r2SCAN predicts that rhombohedral Ge2 O3 (R-3c, no. 167) has a formation energy of -1.51 eV per atom.
rev-vdW-DF2 predicts that tetragonal Cd1 H2 Ti2 (I4/mmm, no. 139) has a ρ_calc of 6.03 g cm⁻³ and a DOS at the Fermi level of 0.766 per eV per atom.
r2SCAN gives tetragonal La1 Os1 Si3 (I4mm, no. 107) a formation energy of -0.67 eV per atom.
r²SCANh gives Sr2LaAsO6 (Fm-3m) a magnetic moment of 0.00 μB per atom.
r2SCAN predicts that orthorhombic Hf1 Ir1 Ni1 (Pnma, no. 62) has a formation energy of -0.66 eV per atom.
r2SCAN predicts that cubic B1 H4 Li1 (F-43m, no. 216) has an atomic volume of 8.3 Å³/atom.
a study of an altermagnet's splitting in HSE06 (with r²SCAN+U+rVV10's k-mesh correction) predicts that monoclinic Cl6 Li1 Ti2 (C2, no. 5) has an average altermagnetic splitting ⟨ΔE⟩ from HSE06 of 0.021 eV.
r2SCAN gives rhombohedral Li1 Lu2 Nb1 O6 (R3, no. 146) a ρ_calc of 7.22 g cm⁻³, an energy above the convex hull of competing phases of 74 meV atom⁻¹ and an E_coh of 6.66 eV per atom.
HSE06 predicts that RbPdCrF6 (F-43m) has a magnetic moment of 0.56 μB per atom.
r²SCAN+D4 gives trigonal O2 Po1 (P-3m1, no. 164) a calculated E_gap of 0.70 eV.
PBE0 gives scheelite-type HfSiO4 (I41/a) a calculated E_g^dir of 7.66 eV, a ρ_calc of 7.73 g cm⁻³ and an energy above the convex hull of competing phases of 77 meV atom⁻¹. In the lab, it shows a density of 7.76 g/cm³ (scheelite type).
r2SCAN predicts that alpha-cristobalite GaPO4 has a ρ_calc of 3.27 g cm⁻³, an energy above the convex hull of competing phases of 8 meV atom⁻¹ and an E_coh of 5.24 eV per atom. As measured, it has a density of 3.26 g/cm³ (orthorhombic (pseudotetragonal), metastable modification, X-ray density).